Computed values

Calculations on SiH3N(CH3)2* → SiH2N(CH3)2* + H* on CsCl-type RuSi(110), Ru/Si termination, 2.1 C(CH2)3 per nm² precoverage (0.97 nm² cell, tmm: trimethylenemethane) with harmonic transition-state theory on optB88-vdW//rev-vdW-DF2 (remark: the same calculation in rev-vdW-DF2 missed its lab check on clean surfaces' barriers; may be too fast, as any rise to the separated fragments isn't counted) yield a log10 of the reactive uptake coefficient at 300 °C, excluding site blocking by the layer of 0.0.

With rev-vdW-DF2//r2SCAN+rVV10, we obtain for the reaction Mg* + PF3(g) → Mg(PF3)* at a top Mg atom (originally bonded to 5 Cl) on MgCl2(10-14) (1.56 nm² cell) (remark: not checked against measurements) an energy change on ligand uptake of -0.29 eV.

Calculations on the reaction Pd* + 2 Cl* + 2 H2(g) → Pd vacancy + PdH2(g) + 2 HCl(g) at a top Pd atom (originally bonded to 4 Cl) on (110)-oriented α-PdCl2 (A = 1.55 nm² per surface cell) with HSE06-D3(BJ)//r2SCAN+rVV10 (remark: r2SCAN+rVV10 missed its lab check on which materials etch) yield a total reaction energy per atom removed of 5.71 eV.

With LAK on r2SCAN geometries, we obtain for an In atom (bonded to 6 O; 3.88 Å from the defect) at an O vacancy (charge 0; the missing O was bonded to 1 In and 2 Ga; nearest metals Ga at 1.6 Å, In at 1.7 Å, Ga at 1.9 Å, Ga at 3.0 Å and Ga at 3.4 Å) in amorphous In-Ga oxide (In:Ga = 1:2) (remark: such values missed their lab check, which had only other elements; a learned potential made the glass) a C_Q(¹¹⁵In) of -253 MHz.

Calculations on the etch step (*O)3SiF + HF(g) + HF(g) → (*O)2SiF2 + *OH + HF(g) (HF breaking the Si-O back bond, with a second HF as the proton's relay) on NH2-terminated α-cristobalite SiO2(101) at 4.9 NH2 nm⁻² (1.63 nm² slab model) with HSE06-D3(BJ)//r2SCAN+rVV10 with a ωB97M-V cluster correction (remark: r2SCAN+rVV10 missed its lab check on barriers; the surface is metastable, as it has a lower form) yield a reaction barrier measured from the adsorbed initial state of 1.38 eV, a transition state energy E_TS referenced to the free reactants of 0.25 eV and an E_a,rev (from adsorbed products) of 0.52 eV.

Calculations on SiGe (F-43m) at a substitutional V doping level of 3.7×10²⁰ cm⁻³ (Si-site dopant fraction x = 1.56%) (non-SOC calculation, ordered alloy host at its undoped r2SCAN lattice constants, periodic neutral impurity array) with r2SCAN (remark: not checked against measurements) yield a band velocity at the Fermi surface normalized to the undoped band's (corrected for the dopant array's band folding) of 0.79, a spectral weight retained by the unfolded band at E_F of 81 %, a V-projected weight of the band at E_F of 13 % and a projected weight of the undoped band on the atom to be replaced, at the Fermi surface of 0.6 %.

With r2SCAN+rVV10 on rescaled PBEsol geometries, we obtain for the [1-12] step on the (110) surface of Rh in Fm-3m (obtained from the unreconstructed stepped (5 3 -1) surface with single-layer steps and 4.4 Å terraces) (remark: this method missed its lab check; run without spin, though a magnetic state lies lower) a formation energy per step-edge period of 332 meV and a step line energy of 71.5 meV/Å.

Calculations on atomic Cl on PtSi(011), Si termination, axis convention b < a < c, precovered by 10.1 Si per nm² (lateral cell area: 1.58 nm²) with optB88-vdW//rev-vdW-DF2 (remark: the same calculation in rev-vdW-DF2 missed its lab check on clean surfaces) yield an E_ads (negative if bound) of -3.71 eV and a change in adsorption energy relative to the clean surface (positive = weaker binding) of 0.08 eV.